First-principles data

PdSO3 (C2/m) / r2SCAN+rVV10 / formation energy: -0.85 eV/atom
tetragonal Mn₃Ni₅ (P4/mmm, #123) / r2SCAN / formation energy: -0.22 eV/atom
monoclinic HfTe₃Tl₂ (P2₁/m, #11) / r2SCAN+rVV10 / formation energy: -0.67 eV/atom
tetragonal LaOSn (P4/nmm, #129) / r2SCAN / formation energy: -2.37 eV/atom
monoclinic O₃₂SiTi₇Zn₁₆ (C2, #5) / r2SCANh / formation energy: -2.37 eV/atom
Zr9Cu2Bi6 (P312), no spin / r2SCAN+rVV10 / formation energy: -0.48 eV/atom
orthorhombic CdCoDy (Cmcm, #63) / r2SCAN / formation energy: -0.25 eV/atom
Sc7ZrN8 (P-43m), no spin / r2SCAN / formation energy: -2.18 eV/atom
orthorhombic ZnSnN2 (Pna21) / r2SCAN+rVV10 / formation energy: -0.15 eV/atom
cubic Al₂LiPd (Fm3̄m, #225) / PBEsol / formation energy: -0.65 eV/atom
trigonal Mg₅SeTe₄ (P3m1, #156) / r2SCAN+rVV10 / formation energy: -1.10 eV/atom
orthorhombic Ba₂CuLa₄O₁₀Pt (Cmmm, #65) / r2SCAN+U / formation energy: -2.97 eV/atom
rhombohedral O₃SnZr (R3̄, #148) / r2SCAN+rVV10 / formation energy: -2.70 eV/atom
PaMnSi2 (Cmcm) / r2SCAN+rVV10 / formation energy: -0.54 eV/atom
hexagonal InY₃ (P6₃/mmc, #194) / PBEsol / formation energy: -0.31 eV/atom
SrPbO2 (P21/m) / rev-vdW-DF2 / formation energy: -2.04 eV/atom
rock-salt SnAs (Fm-3m) / r2SCAN / formation energy: -0.05 eV/atom
tetragonal La₅PTe₄ (I4/mmm, #139) / r2SCAN+rVV10 / formation energy: -1.84 eV/atom
inverse perovskite Eu₃OPb / r2SCAN / formation energy: -1.70 eV/atom
orthorhombic GaS₄Y₆ (Cmcm, #63) / r2SCAN+rVV10 / formation energy: -1.85 eV/atom
trigonal Ba₂S₆TiV (P3̄m1, #164) / r2SCAN / formation energy: -1.78 eV/atom
monoclinic SnTa₈ (C2/m, #12) / r2SCAN / formation energy: -0.01 eV/atom
Nb6RhAu (Pm-3) / PBEsol / formation energy: -0.21 eV/atom
orthorhombic Gd₃OSn (Pnma, #62) / r2SCAN / formation energy: -1.60 eV/atom
monoclinic CdMg₁₅S₈Te₈ (C2, #5) / HSEsol / formation energy: -1.23 eV/atom
Cu2Te3 (C2/m) / optB86b-vdW / formation energy: 0.00 eV/atom
cubic MoOsZn₄ (F4̄3m, #216) / r2SCAN / formation energy: 0.13 eV/atom
hexagonal InLa₂ (P6₃/mmc, #194), spin polarisation off / r2SCAN / formation energy: -0.48 eV/atom
Pd5Se (C2/m) / r2SCAN / formation energy: -0.10 eV/atom
orthorhombic BiLiSr (Pnma, #62) / r2SCAN / formation energy: -1.01 eV/atom
tetragonal HfRh₂Sn (I4/mmm, #139) / r2SCAN / formation energy: -0.84 eV/atom
tetragonal NbSi₁₀W₄ (I4/mmm, #139) / r2SCAN / formation energy: -0.34 eV/atom